Calculations on stage-1 RbC<sub>8</sub> (ε_[010] = -1.2%, uniaxial) with r2SCAN meta-GGA yield a calculated band gap of 0.0 eV. Experiment gives unstrained RbC8 (Fddd) a band gap of 0 eV (a metal, no gap). With DFT-LDA, we obtain for InGa<sub>3</sub>Se<sub>3</sub>S (P3m1) a reciprocal of the direction-averaged inverse hole effective mass of 0.181 m₀.